{"formula": "bare (110)-oriented molybdenum surface", "case": "C atom (in C10H24N3W; bonded to N and 3 C; one of 2 alike) of reacted W(NtBu)2(NMe2)2 (split into C10H24N3W (on Mo) and C2H6N (on Mo)), θ = 0.65 nm⁻²", "xc": "r2SCAN on r2SCAN+rVV10 geometries", "remark": "other products may be lower", "Bader charge of C (ground state) [e]": 0.37, "Bader charge of C (with the core hole, counting its charge) [e]": -0.70, "adsorbate's gain of Bader electrons with the core hole (which overstates the charge transfer)": 0.66, "range of the initial-state C 1s shifts over the like atoms (highest less lowest) [eV]": 0.09}
{"formula": "bare monoclinic HfO2(001)", "case": "C atom (bonded to 3 H and Si; one of 3 alike) of intact adsorbed SiMe3(NMe2), coverage 0.95 per nm²", "xc": "r2SCAN on r2SCAN+rVV10 geometries", "remark": "the surface is metastable, as it has a lower form; a bond of the surface opens", "Bader charge of C (ground state) [e]": -0.67, "Bader charge of C (with the core hole, counting its charge) [e]": -1.43, "adsorbate's gain of Bader electrons with the core hole (which overstates the charge transfer)": 0.11, "range of the initial-state C 1s shifts over the like atoms (highest less lowest) [eV]": 0.16}
{"formula": "α-cristobalite SiO2(101) with 4.9 single silanols per nm²", "case": "C atom (in C6H18ClInSbSi2; bonded to 3 H and Si; one of 6 alike) of the adsorbed product of the step O-InCl2* + Sb(SiMe3)3 → O-InCl(Sb(SiMe3)2)* + SiMe3Cl (earlier: InCl3 monomer binds at O-H and loses Cl as HCl), coverage 0.61 per nm²", "xc": "r2SCAN on r2SCAN+rVV10 geometries", "remark": "the product may have lower forms; less sure, as electrons probably drifted into a level that the hole pulls down", "Bader charge of C (with the core hole, counting its charge) [e]": -1.40, "adsorbate's gain of Bader electrons with the core hole (which overstates the charge transfer)": 0.09}
{"formula": "clean diamond(100) in the symmetric-dimer (2×1) structure", "case": "C atom (bonded to O and 2 C, and to C of the surface; one of 2 alike) of intact adsorbed acetylacetone (enol), θ = 0.99 nm⁻²", "xc": "r2SCAN on r2SCAN+rVV10 geometries", "remark": "at best metastable, as a reacted form is lower", "Bader charge of C (ground state) [e]": 0.59, "Bader charge of C (with the core hole, counting its charge) [e]": -0.45, "adsorbate's gain of Bader electrons with the core hole (which overstates the charge transfer)": 0.70, "range of the initial-state C 1s shifts over the like atoms (highest less lowest) [eV]": 0.23}
{"formula": "bare anatase TiO2(101)", "case": "C atom (bonded to 3 H and Al; C-Al 1.97 Å) of intact adsorbed AlMe2Cl, coverage 0.86 per nm²", "xc": "r2SCAN on r2SCAN+rVV10 geometries", "Bader charge of C (ground state) [e]": -0.69, "Bader charge of C (with the core hole, counting its charge) [e]": -1.37, "adsorbate's gain of Bader electrons with the core hole (which overstates the charge transfer)": 0.13}
{"formula": "4H-SiC", "case": "Si-site P next to Si-site Ti, 4H structure, charge state +1, at the silicon site coordinated by 4 carbon atoms at 1.88 to 1.89 Å", "xc": "DFT (r2SCAN)", "Bader charge of C (one atom 1.1 Å from the defect's centre) [e]": -2.34, "Bader charge of C (mean over 2 atoms 2.4 Å from the defect's centre) [e]": -2.47, "Bader charge of C (mean over 2 atoms 2.5 Å from the defect's centre) [e]": -2.50, "Bader charge of Si (mean over 4 atoms 2.7 Å from the defect's centre) [e]": 2.73, "Bader charge of C (one atom 3.2 Å from the defect's centre) [e]": -2.49, "Bader charge of C (one atom 3.4 Å from the defect's centre, the lower in value of 2 sorts there) [e]": -2.72}
{"formula": "silicon (100) surface (2×1) whose dimers each carry one hydrogen atom and one OH group, with all the groups on the same side of the row", "case": "C atom (in CH2O; bonded to 2 H and O, and to Si of the surface) of reacted HCHO (inserted into a surface Si-Si bond), θ = 0.85 nm⁻²", "xc": "r2SCAN on r2SCAN+rVV10 geometries", "remark": "the surface is metastable, as it has a lower form; other products may be lower", "Bader charge of C (ground state) [e]": -0.10, "Bader charge of C (with the core hole, counting its charge) [e]": -0.78, "adsorbate's gain of Bader electrons with the core hole (which overstates the charge transfer)": 0.37}
{"formula": "bare (111)-oriented copper surface", "case": "C atom (bonded to 3 C) of intact adsorbed (1,3-cyclohexadiene)(methylcyclopentadienyl)iridium, θ = 0.67 nm⁻²", "xc": "r2SCAN on r2SCAN+rVV10 geometries", "remark": "partly dissociated, with a bond stretched by over 18%", "Bader charge of C (ground state) [e]": -0.11, "Bader charge of C (with the core hole, counting its charge) [e]": -1.18, "adsorbate's gain of Bader electrons with the core hole (which overstates the charge transfer)": 0.79}
{"formula": "β-phase Ga₂O₃ (010) facet with a hydroxyl layer of 5.8 terminally bound and 5.8 bridge-bonded OH per nm²", "case": "C atom (in C2H5Ga; bonded to 3 H and C) of the adsorbed product of the step O-H* + O-GaEt2* → (O)2GaEt* + C2H6 (earlier: GaEt3 binds at O-H and loses Et as C2H6), θ = 0.73 nm⁻²", "xc": "r2SCAN on r2SCAN+rVV10 geometries", "remark": "the product may have lower forms", "Bader charge of C (ground state) [e]": 0.05, "Bader charge of C (with the core hole, counting its charge) [e]": -1.10, "adsorbate's gain of Bader electrons with the core hole (which overstates the charge transfer)": 0.12}
{"formula": "bare, unpassivated (100) TiN", "case": "C atom (in C4H10O3P; bonded to 3 H and C) of reacted BuPO3H2 (split into C4H10O3P (on Ti) and H (on Ti)), θ = 0.56 nm⁻²", "xc": "r2SCAN on r2SCAN+rVV10 geometries", "remark": "other products may be lower", "Bader charge of C (ground state) [e]": 0.04}
{"formula": "amorphous Al2O3 with 7.2 OH per nm²", "case": "C atom (bonded to 2 H, C and P) of intact adsorbed BuPO3H2, coverage 0.45 per nm²", "xc": "r2SCAN on r2SCAN+rVV10 geometries", "remark": "one small patch, and a learned potential made the glass; the surface is metastable, as it has a lower form", "Bader charge of C (ground state) [e]": -0.63, "Bader charge of C (with the core hole, counting its charge) [e]": -1.37, "adsorbate's gain of Bader electrons with the core hole (which overstates the charge transfer)": 0.10}
{"formula": "AlN(101̄0) slab with each top Al terminated by a single NH₂ and each top N by a single H", "case": "C atom (in C2H3O2, which has no bond to the surface; bonded to 2 O and C) of reacted acetic acid (split into C2H3O2 (with no bond to the surface) and H (on N)), θ = 1.08 nm⁻²", "xc": "r2SCAN on r2SCAN+rVV10 geometries", "remark": "other products may be lower", "Bader charge of C (ground state) [e]": 1.67, "Bader charge of C (with the core hole, counting its charge) [e]": 0.46, "adsorbate's gain of Bader electrons with the core hole (which overstates the charge transfer)": 0.14}
{"formula": "bare Ta(110)", "case": "C atom (in C3H9Si; bonded to 3 H and Si) of the adsorbed product of the step SiHMe3 → SiMe3* + H*, coverage 0.81 per nm²", "xc": "r2SCAN on r2SCAN+rVV10 geometries", "remark": "the product may have lower forms", "Bader charge of C (ground state) [e]": -0.74, "Bader charge of C (with the core hole, counting its charge) [e]": -1.41, "adsorbate's gain of Bader electrons with the core hole (which overstates the charge transfer)": 0.54}
{"formula": "a-Si₃N₄ with 4.3 NH₂/nm² and 4.3 NH/nm²", "case": "C atom (in a molecule with no bond to the surface; bonded to 2 H and 2 C; 2.4 Å above the adsorbate-free surface's top heavy atom) of intact adsorbed Ru(EtCp)2, θ = 0.86 nm⁻²", "xc": "r2SCAN on r2SCAN+rVV10 geometries", "remark": "one small patch, and a learned potential made the glass; the surface is metastable, as it has a lower form", "Bader charge of C (ground state) [e]": 0.10, "Bader charge of C (with the core hole, counting its charge) [e]": -1.10, "adsorbate's gain of Bader electrons with the core hole (which overstates the charge transfer)": 0.06}
{"formula": "bare, unpassivated (100) MgO", "case": "C atom (bonded to N and 3 C; one of 2 alike) of intact adsorbed W(NtBu)2(NMe2)2, θ = 0.57 nm⁻²", "xc": "r2SCAN on r2SCAN+rVV10 geometries", "Bader charge of C (ground state) [e]": 0.48, "Bader charge of C (with the core hole, counting its charge) [e]": -0.65, "adsorbate's gain of Bader electrons with the core hole (which overstates the charge transfer)": 0.15}
{"formula": "bare, unpassivated (110) InP", "case": "C atom (bonded to 3 H and N; one of 8 alike) of intact adsorbed Hf(NMe2)4, θ = 0.68 nm⁻²", "xc": "r2SCAN on r2SCAN+rVV10 geometries", "Bader charge of C (ground state) [e]": 0.31, "Bader charge of C (with the core hole, counting its charge) [e]": -0.80, "adsorbate's gain of Bader electrons with the core hole (which overstates the charge transfer)": 0.18, "range of the initial-state C 1s shifts over the like atoms (highest less lowest) [eV]": 0.45}
{"formula": "bare Si0.5Ge0.5(100), with buckled dimers (p(2×2))", "case": "C atom (bonded to 2 H, C and S) of intact adsorbed EtSH, coverage 0.82 per nm²", "xc": "r2SCAN on r2SCAN+rVV10 geometries", "remark": "one random arrangement of the alloy", "Bader charge of C (ground state) [e]": -0.09}
{"formula": "bare (111)-oriented iridium surface", "case": "C atom (in C3NiO3; bonded to O and Ni, and to Ir of the surface; one of 2 alike) of the adsorbed product of the step Ni(CO)4 → Ni(CO)3* + CO*, θ = 0.98 nm⁻²", "xc": "r2SCAN on r2SCAN+rVV10 geometries", "remark": "the product may have lower forms", "Bader charge of C (ground state) [e]": 0.88, "Bader charge of C (with the core hole, counting its charge) [e]": 0.17, "adsorbate's gain of Bader electrons with the core hole (which overstates the charge transfer)": 1.07}
{"formula": "bare, unpassivated (101̄0) GaN", "case": "C atom (in C5HF6O2; bonded to 3 F and C; C-F 1.34 to 1.35 Å, C-C 1.56 Å) of reacted hexafluoroacetylacetone (enol) (split into C5HF6O2 (on Ga and N) and H (on N)), θ = 1.01 nm⁻²", "xc": "r2SCAN on r2SCAN+rVV10 geometries", "remark": "other products may be lower", "Bader charge of C (ground state) [e]": 1.82, "Bader charge of C (with the core hole, counting its charge) [e]": 0.92, "adsorbate's gain of Bader electrons with the core hole (which overstates the charge transfer)": 0.25}
{"formula": "baddeleyite (ZrO₂)", "case": "O-site C next to O-site C, charge 0, on the O site with 4 Zr at 2.15 to 2.27 Å and the O site with 3 Zr at 2.05 to 2.16 Å, atom: C with 1 C at 1.37 Å and 4 Zr at 2.16 to 2.52 Å, part of the defect", "xc": "DFT (r2SCAN)", "Bader charge of C (ground state) [e]": -1.12}
{"formula": "Ru(0001), with a full layer of H in fcc hollows", "case": "C atom (bonded to 2 H and 2 C) of intact adsorbed (3-aminopropyl)triethoxysilane, coverage 0.63 per nm²", "xc": "r2SCAN on r2SCAN+rVV10 geometries", "remark": "at best metastable, as a reacted form is lower", "Bader charge of C (ground state) [e]": -0.02}
{"formula": "Mo(110)/a-SiO₂/Mo(110) MIM structure with 1.8 added oxygen atoms per nm²", "case": "added C atom (bonded to 1 Si at 1.84 Å and 3 Mo at 2.09 to 2.20 Å; 1.4 Å outside the electrode's outer plane) at C on O's site (1.4 Å outside the electrode's outer plane) in a stack", "xc": "DFT (r2SCAN)", "remark": "one small model of the interface; the stack has a lower, rebuilt form", "Bader charge of C (ground state) [e]": -1.84}
{"formula": "bare, unpassivated (110) GaAs", "case": "C atom (bonded to 3 H and N; one of 10 alike) of intact adsorbed Ta(NMe2)5, θ = 0.74 nm⁻²", "xc": "r2SCAN on r2SCAN+rVV10 geometries", "Bader charge of C (ground state) [e]": 0.44, "Bader charge of C (with the core hole, counting its charge) [e]": -0.76, "adsorbate's gain of Bader electrons with the core hole (which overstates the charge transfer)": 0.16, "range of the initial-state C 1s shifts over the like atoms (highest less lowest) [eV]": 0.58}
{"formula": "zinc-blende ZnS(110), with one H2S for each top Zn, a third of them split into SH and H", "case": "C atom (in C5H16NSi, which has no bond to the surface; bonded to 3 H and Si; one of 3 alike) of reacted SiMe3(NMe2) (turned into C5H16NSi (with H from the slab, with no bond to the surface)), coverage 0.82 per nm²", "xc": "r2SCAN on r2SCAN+rVV10 geometries", "remark": "the surface is metastable, as it has a lower form; other products may be lower", "Bader charge of C (ground state) [e]": -0.77, "Bader charge of C (with the core hole, counting its charge) [e]": -1.42, "adsorbate's gain of Bader electrons with the core hole (which overstates the charge transfer)": 0.09, "range of the initial-state C 1s shifts over the like atoms (highest less lowest) [eV]": 0.53}